* SrCaO2 (No. 166): TASK electron band mass 0.56 m₀
* C20H12F2N4O4 (No. 9): MVS (remark: doubtful: the cells may differ in a second way, such as a distortion that only some of them made, so their differences needn't come from the stated change) electron band mass 5.54 m₀
* AuScSe2 (No. 156): PBEsol electron band mass 0.17 m₀
* Hf2ZrGeO8 (No. 65): r2SCAN+rVV10 electron band mass 0.73 m₀
* C18H12N2S2 (No. 5): SCC-DFTB+LJ (tight binding) (remark: doubtful) electron band mass 7.35 m₀
* C26H8Br2F14N2O4 (No. 2), at 0.5 GPa: rVV10 (remark: doubtful) electron band mass 2.02 m₀
* InGaSSe (No. 31), +2% biaxial strain in the (001) plane, other dimensions held: PBEsol (remark: doubtful: it relaxed to a cell whose proportions differ from the given one's by over 8%) electron band mass 0.25 m₀
* C7H5NS5 (No. 2): r2SCAN+D4 electron band mass 1.64 m₀
* Pb5SnS3Te3 (No. 156): WC (remark: doubtful: the gap is so narrow that the bands may be inverted) electron band mass 0.12 m₀
* C9H9ClN2O2 (No. 2), +1.6% biaxial strain in the (001) plane: rVV10 (remark: doubtful) electron band mass 2.68 m₀
* delafossite copper aluminum oxide (No. 166), +2% uniaxial strain along [0001], other dimensions held: PBEsol electron band mass 0.63 m₀
* CsSrCaO6Cl (No. 146): r2SCAN electron band mass 0.81 m₀
* lanthanum zirconate (No. 12), -3% biaxial strain in the (001) plane: r2SCAN electron band mass 0.55 m₀
* antimony oxysulfide (No. 12): OFR2 electron band mass 0.42 m₀
* Ga2Al2PAs3 (No. 156): HSE06 (remark: doubtful) electron band mass 0.32 m₀
* lithium cyanamide (No. 139), +0.5% biaxial strain in the (001) plane: optB88-vdW electron band mass 0.83 m₀
* InAlS2Se (No. 36), +3% biaxial strain in the (010) plane: r2SCAN+D3(BJ) electron band mass 0.26 m₀
* In6MoO12 (R-3): PBEsol electron band mass 0.26 m₀
* Cd2PbSe2Te (P3m1): MGGAC electron band mass 0.60 m₀
* In2SeS (P-6m2): r2SCAN+D3(BJ) electron band mass 0.15 m₀
* Al7P2AsSb4 (R3m), on the lattice of Ga7P2AsSb4: PBEsol electron band mass 0.14 m₀
* delafossite copper indium oxide: HISS electron band mass 0.48 m₀
* AgSbS16F6 (C2/c), at 1.5 GPa: rVV10 (remark: doubtful: two programs disagree under rVV10) electron band mass 2.69 m₀
* MgBi2O4 (C2/m): LDA electron band mass 0.68 m₀